cinnabar HgTe, neutral Hg interstitial, under +2.25% of biaxial strain in the (0001) plane, 24-atom cell by PBEsol => calculated HOMO-LUMO energy gap ΔEHL 0.000 eV
orthorhombic Cu2GeSe3 [Imm2], (100) surface, 8.1 Å film by r2SCAN (remark: doubtful: it includes the strain energy of another functional's geometry) => surface energy γ 0.35 J/m2
VMo3S8 [Imm2], Mo-site Nb (site 2 of 2), 1 in 6 by PBE+D3(BJ) => a 3.167 Å, cell length b 23.74 Å, cell length c 5.484 Å, average bond length at the dopant site (6 nearest neighbors) 2.428 Å, per-atom volume change ΔV/V0 1.182 %
ordered Si0.5Ge0.5 [R-3m], (10-10) face, 3.4 Å film, hydrogen-capped by HSE06@PBE => calculated smallest direct gap 3.069 eV
alpha-Si3N4, N-site S (site 4 of 4), 1 in 16 by PBE (remark: doubtful: it includes the strain energy of another functional's geometry) => ΔE_sub 4.77 eV
Sn3Ge5 [P3m1] by PBE => a 4.289 Å, cell length c 14.28 Å
CV2 [P-3m1], (10-10) surface, 5.0 Å film by PBE => calculated band-gap energy 0.00 eV; vs measured: bulk VC0.5 (alloy, orthorhombic, Pbcn): band gap 0 eV (a metal, no gap)
PbFCl-type CaHBr, two-dimensional (2D) nanosheet, 2 layers by PBE+D3(BJ) => E_vac − E_CBM 2.70 eV
LiNiCdIn [F-43m], (110) surface, 9.0 Å film by PBE => electronic DOS in a window of about ±0.2 eV centered on the Fermi energy 0.436 states/eV per atom
Sb2SeTe2 [R3m], two-dimensional (2D) nanosheet, 1 layer by r2SCAN+D4 (remark: doubtful) => ionization potential 5.05 eV
Pd3TaTi2Ge3 [Amm2] by PBE => electronic DOS in a window of about ±0.4 eV centered on the Fermi energy 0.598 states/eV per atom
InLi3 [I4/mmm], (100) face, 8.4 Å film by PBE => mean NN distance 2.867 Å, separation of the film's two opposite outermost atomic planes 6.388 Å, closest atom–atom distance 2.857 Å
ordered WS1.5Se0.5 [P3m1], neutral W-on-S antisite defect (site 1 of 3), 24-atom cell by rev-vdW-DF2 => total magnetic moment per cell 2.003 μ_B, maximum local spin moment 1.271 μ_B
Rb2NiF6 [Fm-3m], (110) surface, 5.9 Å film by PBE => calculated smallest direct gap 1.910 eV
MnLiAs [P4/nmm], (100) face, 9.6 Å film by PBE (remark: not the ground state; doubtful: it includes the strain energy of another functional's geometry) => surface energy γ 0.68 J/m2
MoSn2Ti2Se10 [C2], two-dimensional (2D) nanosheet, 2 layers by rev-vdW-DF2 (remark: doubtful: the cells may differ in a second way, such as a distortion that only some of them made, so their differences needn't come from the stated change) => cleaving energy 0.34 J/m2
3R-MoSSe [R3m], two-dimensional (2D) nanosheet, 4 layers by SevenNet-l3i5+D3(BJ) (machine-learned potential) => cleaving energy 0.55 J/m2
GaCsS2-mC16 [C2/c], neutral Cs interstitial, 32-atom cell by PBE+D3 => total magnetic moment per cell 0.998 μ_B, maximum local spin moment 0.246 μ_B
Zr4CN [Cmmm], (100) surface, 7.6 Å film by optB86b-vdW => calculated band-gap energy 0.00 eV
V3B4 [Immm], (100) face, 7.4 Å film by PBEsol => work function 4.63 eV
TaMoS4 [Pmmn] by PBE (remark: doubtful: it includes the strain energy of another functional's geometry) => formation energy from the elements -0.95 eV per atom
Zn2CdO3 [P3m1], O-site N (next to 4 Zn), 16.7% N by PBE => a 3.339 Å, cell length c 8.493 Å, average bond length at the dopant site (4 nearest neighbors) 2.013 Å, per-atom volume change ΔV/V0 -0.565 %
Ba2YInTe5 [P21], neutral Te-on-In antisite, 36-atom cell by r2SCAN => total magnetic moment per cell 1 μ_B, maximum local spin moment 0.290 μ_B
Al2PAs [P3m1], (11-20) surface, 9.9 Å film by PBEsol => E_vac − E_CBM 3.97 eV
GeSb2Te4, two-dimensional (2D) nanosheet by PBE0@PBE (remark: doubtful) => ionization potential 5.70 eV
PbBaS2O6 [P2_1/m] by PBEsol => calculated density 5.452 g/cc, mean NN distance 1.752 Å, a 6.930 Å, cell length b 5.486 Å, cell length c 8.088 Å, β (conventional cell) 91.16 °
InSnO3I [Pmmm] by PBE => average volume per atom 18.3 Å3/atom
Al9Nb2TaTi4 [Pmmm], neutral Ta-on-Nb antisite defect (site 1 of 2), 32-atom cell, from the pure elements by LDA => defect formation enthalpy ΔHf 0.14 eV
NiCoGe2 [Pmc2_1], (010) face, 17.8 Å film by PBEsol => calculated band-gap energy 0.00 eV
TiSSe [R3m], sheet, 1 layer by PW91 => E_vac − E_CBM 5.73 eV
ordered Sb2S1.5Te1.5 [Cm], two-dimensional (2D) nanosheet, 1 layer by PBE+D3(BJ) => cleaving energy 0.39 J/m2
AlBN2 [Pm], neutral vacancy on the B sublattice, 32-atom cell, from the pure elements by PBEsol => defect formation enthalpy ΔHf 5.09 eV